| crystal | space group | system | functional | energy relative to the Cm order with 44% unlike pairs [meV/atom] |
|---|---|---|---|---|
| monoclinic Cd<sub>2</sub>SSe | Cm, no. 8 | Cm order with 56% unlike pairs | PET-OMAD-S (machine-learned potential) | -1.454 |